Calculated properties

| Compound | Symmetry | Case | Functional | Remark | Result | lab value |
|---|---|---|---|---|---|---|
| (100) WCrB2 surface | I4_1md | 6.0 Å slab | r2SCAN | - | vacuum work function 4.7 eV | - |
| ordered CdSe0.75Te0.25 | P-4m2 | - | r2SCAN | - | a-axis length 4.423 Å; cell parameter along the c axis 12.41 Å | - |
| TaNbO5 | Cc | Re substituting for Ta, 1 in 4 | HSE06 | - | substitution energy 5.7 eV | - |
| InPd2SbBi | C2/m | - | r2SCAN | - | K_0 90 GPa | - |
| SrAuCuSi2 | I-4m2 | nickel at the copper position, substituted fraction x = 1/5 | r2SCAN | - | substitution energy -0.2 eV | - |
| (101) YCoSb2 surface | P4/nmm | 7.8 Å slab | LDA | - | net magnetic moment μ 0.1 Bohr magnetons per atom | - |
| La2Ir4RhGe3 | C222 | silver at the iridium position (site 1 of 3), substituted fraction x = 1/12 | HSE06 | - | density of states within about 0.4 eV of the Fermi energy 0.459 states/eV per atom | - |
| hafnium(IV) oxide (HfO2) | Pbcn | (010) face, 11.4 Å slab | PBEsol | - | electron affinity (EA) 2.9 eV | HfO2 (phase not stated): electron affinity = 2.7 eV |
| Au6Cu | P4/mmm | neutral vacant gold site (10-fold site), 28 atoms per supercell | HSEsol | - | density of states within about 0.4 eV of the Fermi energy 0.234 states/eV per atom | - |
| D03 Ta3W | Fm-3m | - | optB88-vdW | - | density of states within about 0.2 eV of the Fermi energy 1.054 states/eV per atom; mean carrier speed at the Fermi energy 6.165 10⁵ m/s | - |
| YAg7Al5 | C2 | neutral aluminum on the silver site (next to 5 Ag, 5 Al and 2 Y), 26 atoms per supercell | PBEsol | - | density of states within about 0.4 eV of the Fermi energy 0.278 states/eV per atom | - |
| PdAu2Al6 | Immm | - | PBEsol | - | K_0 116 GPa | - |
| (001) Rh4Co surface | C2/m | 16.8 Å slab | PBEsol | - | density of states within about 0.2 eV of the Fermi energy 1.534 states/eV per atom; spin polarisation near the Fermi level -8.92 %; max. atomic spin moment m_s 1.580 μ_B | - |
| (001) D0a MoNi3 surface | - | 8.8 Å slab | HSE06 | doubtful: it includes the strain energy of another functional's geometry | specific surface energy 2.9 J/m2 | - |
| Co3Ga | I4/mmm | - | PBEsol | - | volume per atom 11 Å3/atom | - |
| (010) Y6PSe3S2 surface | C2/m | 17.7 Å slab | HISS | - | density of states within about 0.2 eV of the Fermi energy 0.354 states/eV per atom | - |
| (100) CsHSe surface | P2_1/m | 9.5 Å slab | LDA | - | calculated band gap 2.2 eV | - |
| Ga2Al4AsSb5 | Pmm2 | Pb substituting for Ga, 1 in 8 | PET-OMat-S (machine-learned potential) | - | substitution energy 1.0 eV | - |
| CdZn4SeTe4 | Cm | Ag substituting for Cd, 1 in 5 | r2SCAN | - | substitution energy 1.5 eV | - |
| La6P5S | C2/m | neutral vacant lanthanum site (site 2 of 2), relative to the pure elements, supercell of 36 atoms | PET-MAD-S 1.6 (machine-learned potential) | - | defect formation energy 5.4 eV | - |
| CoNi2Al3 | P4/mmm | neutral vacant nickel site (site 1 of 3), 48 atoms per supercell | PBEsol | - | density of states within about 0.4 eV of the Fermi energy 0.498 states/eV per atom; spin polarisation near the Fermi level 3.59 %; max. atomic spin moment m_s 0.267 μ_B | - |
| (010) Mg2ZnTe3 surface | Cc | 6.7 Å slab | PET-MAD-S 1.6 (machine-learned potential) | - | specific surface energy 0.4 J/m2 | - |
| ordered GaTe0.25S0.75 | Cm | two-dimensional (2D) nanosheet, 2 ML | PET-OMAD-S+D3(BJ) (machine-learned potential) | - | cleavage energy E_cl 0.4 J/m2 | - |
| (010) Zr3MoRu2Si3 surface | Amm2 | 11.8 Å slab | PBEsol | - | specific surface energy 2.7 J/m2 | - |
| (100) Cu2AlBS4 surface | I-4 | 12.7 Å slab | r2SCAN | doubtful: the cells may differ in a second way, such as a distortion that only some of them made, so their differences needn't come from the stated change | IP 6.0 eV | - |
| BaAuNiSn2 | - | (100)-oriented film, ~9 Å thick, indexed on the ordered crystal's axes, outermost Sn replaced by Si | HSE12s | - | density of states within about 0.2 eV of the Fermi energy 0.529 states/eV per atom | - |
| CoCrFeO4 | Imma | neutral vacant chromium site, 28 atoms per supercell | HISS | not the ground state | max. atomic spin moment m_s 4.076 μ_B | - |
| (10-10) Zr2CoGa3 surface | P6_3/mmc | 13.5 Å slab | PBEsol | - | specific surface energy 1.7 J/m2 | - |
| calcium orthosilicate (Ca2SiO4) | C2/c | (001) face, 8.9 Å slab | HISS | - | calculated band gap 6.3 eV | - |
| (100) CaZn2Si2 surface | I4/mmm | 4.2 Å slab | LDA | doubtful | density of states within about 0.2 eV of the Fermi energy 0.409 states/eV per atom | - |
| (10-11) Ti6Ni7 surface | R-3m | 12.1 Å slab | r2SCAN | - | vacuum work function 4.0 eV | - |
| AuSb | Fm-3m | (110) surface, 8.0 Å film | PBEsol | - | vacuum work function 4.7 eV | - |